DFT results

## isolated W adatom on W(110) with 0.25 ML of Ta substituted into the surface layer
GGA-PBEsol results
remark: the same calculation in r2SCAN+rVV10 missed its lab check on metal adatoms; the added element's arrangement is assumed
adsorption energy from the free atom (negative if bound): -7.693 eV

## F-substituted monolayer MoS2 with 5.7 S atoms per nm² replaced, reaction S(surface) + 1/2 F2(g) → F(surface) + 1/2 S2(g), 1.40 nm² surface cell
RPBE//r²SCAN+rVV10 results
remark: not checked against measurements; a rebuilt layer, which a real surface needn't reach
mean reaction energy (from zero up to this coverage): -0.42 eV